Computed values

* amorphous Si3N4 with NH2 and NH surface densities of 4.3 and 4.3 nm⁻², respectively, surface N atom (bonded to 3 Si, and to C of the adsorbate; 1.4 Å below the adsorbate-free surface's top heavy atom) beside intact adsorbed MeCHO, coverage 0.86 per nm²: r2SCAN on r2SCAN+rVV10 geometries (remark: one small patch, and a learned potential made the glass; the surface is metastable, as it has a lower form; at best metastable, as a reacted form is lower) Bader charge of N (ground state) -1.93 e, Bader charge of N (with the core hole, counting its charge) -1.55 e